* Y2TaGeC2 in P6_3/mmc, No. 194: r2SCAN bulk modulus B0 141 GPa
* (051) OsPt2 surface in Immm, No. 71: r2SCAN electron work function 5.54 eV
* dysprosium oxide in Pbcn, No. 60: r2SCAN bulk modulus B0 164 GPa [expt.: Dy2O3 (Ia-3): bulk modulus 150 GPa (293 K)]
* Pb2MgTeO6 in R3: r2SCAN net magnetization 0.00 μB per atom
* Li2Ca2SiTe in Pmc2_1, No. 26: G₀W₀@r2SCAN (with r2SCAN's spin-orbit coupling added) calculated smallest direct gap from G0W0 with spin-orbit coupling 0.87 eV, smallest vertical gap minus band gap by single-shot GW including spin-orbit effects 0.00 eV
* V7FeB8 in Pmm2, No. 25: r2SCAN net magnetization 0.00 μB per atom
* PdCu3Sb2 in P-4m2, No. 115: r2SCAN formation energy from the elements -0.10 eV atom⁻¹
* AgZnBeAlTe4 in I-4: derived from a search for surface states (r2SCAN+rVV10) (remark: may differ on a face or cut of like energy) surface-to-bulk band gap ratio (semilocal DFT) 90 %